Simulation summary

| crystal | symmetry | system | method | remark | result |
|---|---|---|---|---|---|
| GeSi2O6 | C222, #21 | -0.8% biaxial strain parallel to (010) | PBEsol | - | volume per atom 14.8 A^3/atom |
| TaZrCN | P4/mmm, #123 | - | PBEsol | - | formation enthalpy -1.25 eV atom⁻¹ |
| NaBiTi2O6 (NBT) | P4mm, #99 | - | LDA | doubtful | average electron effective mass 0.89 m_e |
| Pb2ZrTiO6 | P4mm | -3% biaxial strain in the (001) plane | HSE06 | - | theoretical Eg^dir 3.801 eV |